First-principles data

* oxygen-vacancy–chlorine complex near the interface of an amorphous Al2O3 film on amorphous SiO2, z = 1.2 Å into amorphous Al2O3, with z = 0 at interface 1: HISS (remark: one site in one model; a metastable level in HSE06; includes a wider rearrangement of the stack; the same calculation in HSE06 missed its lab check) trap energy ET − EV for the +1/0 transition, with respect to the a-Al2O3 valence band 5.41 eV, trap energy ET − EV for the 0/-1 transition, with respect to the a-Al2O3 valence band 5.22 eV